| Compound | Space group | System | Functional | Remark | Result | experiment |
|---|---|---|---|---|---|---|
| rutile VO2 | P42/mnm | (100) surface, 11.5 Å film | MACE-MPA-0 (machine-learned potential) | - | surface energy σ 0.77 J/m2 | - |
| tetragonal MoAs2 | I4/mmm, no. 139 | (100) facet, film thickness 5.0 Å | DFT-PBEsol | - | average DOS within approximately ±0.2 eV of the Fermi level 0.593 states/eV per atom | - |
| monoclinic NbTa7C8 | C2/m, no. 12 | - | DFT-PBE | - | average DOS within approximately ±0.4 eV of the Fermi level 0.321 states/eV per atom | - |
| orthorhombic TiNiO2Br2 | Pmm2, no. 25 | 2D sheet, 1-layer | LDA+U | doubtful | electron affinity (EA) 6.27 eV | - |
| ω-Ti | - | (10-10) facet, film thickness 5.1 Å | DFT (LDA) | - | vacuum work function 4.18 eV | Ti (hcp, P63/mmc): work function = 4.33 eV |
| In2Ga | I4/mmm | (001) surface, 18.9 Å film | r2SCAN+D3(BJ) | doubtful: it includes the strain energy of another functional's geometry | surface energy σ 0.54 J/m2 | - |
| Cu | - | - | r2SCAN+rVV10 | - | average DOS within approximately ±0.2 eV of the Fermi level 0.284 states/eV per atom; avg. Fermi velocity vF 11.38 10⁵ m/s | - |
| monoclinic W4Ti | C2/m, no. 12 | (100) facet, film thickness 19.2 Å | PET-OMat-S (machine-learned potential) | - | surface energy σ 3.35 J/m2 | - |
| CaCu5-type LaCu5 | P6/mmm | - | DFT (r2SCAN) | - | a-axis length 5.146 Å; cell parameter along the c axis 4.075 Å | a = 5.17, c = 4.12 Å (Zn5Ca type) |
| orthorhombic NiTiSi2 | Pmmn, no. 59 | (100) facet, film thickness 9.6 Å | DFT (LDA) | - | average DOS within approximately ±0.2 eV of the Fermi level 0.593 states/eV per atom | - |
| hexagonal NbSSe | P-6m2, no. 187 | Ta dopant on a Nb site (Ta_Nb) (next to 6 S), sublattice concentration 1/8 | DFT (r2SCAN) | doubtful | average DOS within approximately ±0.4 eV of the Fermi level 0.649 states/eV per atom | - |
| chalcopyrite InCuSe2 | I-42d, no. 122 | - | HSE03 | - | calculated energy gap 0.57 eV | band gap = 1.01 eV (tetragonal, direct) |
| rhombohedral MoB2 | - | - | DFT-PBEsol | - | average DOS within approximately ±0.2 eV of the Fermi level 0.314 states/eV per atom | - |
| GaBSb2 | R3m | - | DFT-PBEsol | - | average DOS within approximately ±0.4 eV of the Fermi level 0.093 states/eV per atom | - |
| willemite-II Si3N4 | I-43d | neutral H interstitial, 28-atom cell, Si-rich | LAK | doubtful: it includes the strain energy of another functional's geometry | defect formation energy 4.18 eV | - |
| HfTiN2 | P4/mmm | C substituting for N (next to 2 Hf and 4 Ti), 1 in 16 | DFT-PBE | - | average DOS within approximately ±0.4 eV of the Fermi level 0.394 states/eV per atom | - |
| FeB-type HfSi | Pnma, no. 62 | (001) facet, film thickness 10.4 Å | PW91 | - | average DOS within approximately ±0.2 eV of the Fermi level 0.626 states/eV per atom | - |
| PtIn2 | Fm-3m | - | DFT (r2SCAN) | - | average DOS within approximately ±0.4 eV of the Fermi level 0.404 states/eV per atom | - |
| monoclinic SnTiSe4 | P2/m, no. 10 | - | DFT (LDA) | - | volume 23.0 Å3/atom | - |
| orthorhombic Ge3ZnO4 | Cmmm, no. 65 | - | MACE-MPA-0 (machine-learned potential) | - | ΘD (elastic) 317.6 K | - |
| ScAuGe | P63mc | (10-10) surface, 14.9 Å film | DFT-PBEsol | - | vacuum work function 4.87 eV | - |
| tetragonal NiPd2IrGe2 | P-4m2, no. 115 | neutral Ir-on-Ni antisite (Ir_Ni), 24-atom simulation cell | DFT-PBE | - | mean outward relaxation of the nearest neighbours around the defect 0.055 Å; largest displacement of a host atom 0.085 Å | - |
| trigonal SnPdNiAu | P3m1, no. 156 | - | SevenNet-0 (machine-learned potential) | - | formation enthalpy -0.08 eV atom⁻¹ | - |
| rhombohedral Al2NP | R3m, no. 160 | neutral P-site vacancy (V_P), 28-atom simulation cell | WC | - | total magnetization of the cell 0.926 μB; maximum local spin moment 0.391 μB | - |
| monoclinic ZrHfO4 | Pc, no. 7 | (010) facet, film thickness 5.0 Å | HSE06@PBE | - | IP 8.40 eV | - |
| monoclinic SnCSi6 | Pm, no. 6 | - | DFT-PBEsol | - | formation enthalpy 0.16 eV atom⁻¹ | - |
| NiSnSb2 | R3m | (11-20) surface, 6.3 Å film | DFT-PBE | doubtful: it includes the strain energy of another functional's geometry | surface energy σ 0.27 J/m2 | - |
| rhombohedral Ni3Ir | R-3m, no. 166 | (11-20) facet, film thickness 6.5 Å | r2SCAN+rVV10 | - | average DOS within approximately ±0.2 eV of the Fermi level 1.143 states/eV per atom; spin polarization near EF -57.08 %; maximum local spin moment 1.001 μB | - |
| rhombohedral AlScInLuO6 | R3, no. 146 | - | MACE-MPA-0 (machine-learned potential) | - | GH 78.83 GPa; VRH Young's modulus 204.5 GPa; single-crystal elastic constant C11 298.8 GPa; single-crystal elastic constant C12 144.9 GPa; single-crystal elastic constant C13 100.4 GPa; single-crystal elastic constant C33 241.0 GPa | - |
| eta-AuSn4 | Ccce | (001) surface, 9.8 Å film | DFT-PBEsol | - | vacuum work function 4.39 eV | - |
| orthorhombic Al2NiCo | Pmm2, no. 25 | (110) facet, film thickness 6.5 Å | PET-OMat-S (machine-learned potential) | - | surface energy σ 1.30 J/m2 | - |
| InBi | F-43m | (110) surface, 14.5 Å film | DFT-PBEsol | doubtful: it includes the strain energy of another functional's geometry | surface energy σ 0.33 J/m2 | - |